Ag2Ga2TeS3 (space group #5) was studied in r2SCAN, where its max. principal κL (300 K, BTE, r2SCAN) equals 0.73 W/m-K.
Mg2TeSe (space group R3m) was studied in r²SCAN+rVV10, where its max. principal κL (300 K, BTE, r2SCAN) equals 12.97 W/m-K.
Within r2SCAN, CdGaAsS (space group #160) is found to have a max. principal κL (300 K, BTE, r2SCAN) of 14.62 W/m-K.
TiOSe (space group P213) was studied in r2SCAN, where its max. principal κL (300 K, BTE, r2SCAN) equals 7.84 W/m-K.